Ru2Co2NiSi10, (110) film, about 9 Å thick (on the ordered crystal's own axes), with Ir for the outermost Co | HSE12 (remark: doubtful: this k-mesh is coarse for a metal) | work function: 4.98 eV
CdO (0001) [P63/mmc], t_film = 7.1 Å | DFT-r2SCAN | ionization potential: 5.43 eV